trigonal Li2V2Se3S (P3m1, no. 156), fixed Li2Nb2Se3S cell by DFT-PBEsol => K0 53 GPa
L12 Ni3Ge (Pm-3m) by DFT-PBEsol => K0 217 GPa